DFT results

Within r2SCAN, La8Mg2Zn (space group C2/m) is found to have a C11 of 61.8 GPa, a C12 of 16.3 GPa, a C13 of 14.9 GPa, a C22 of 57.0 GPa, a C23 of 21.1 GPa and a C33 of 63.4 GPa.
tetragonal Co$_{4}$AgGa$_{5}$ (space group P4/mmm, No. 123) was studied in r2SCAN, where its bulk elastic modulus equals 147 GPa.
cubic Tl$_{2}$CuRhBr$_{6}$ (space group Fm$\bar{3}$m, No. 225) was studied in r2SCAN+rVV10, where its mean Bader basin volume V$_{Bader}$ of Tl equals 30.3 Å3, its mean Bader basin volume V$_{Bader}$ of Cu equals 11.8 Å3, its mean Bader basin volume V$_{Bader}$ of Rh equals 14.8 Å3 and its mean Bader basin volume V$_{Bader}$ of Br equals 29.2 Å3.
monoclinic SrMg$_{9}$Al$_{3}$ (space group C2/m, No. 12) was studied in r2SCAN, where its real permittivity ε′ at 633 nm equals -26 and its ε$_{2}$ at 633 nm equals 21.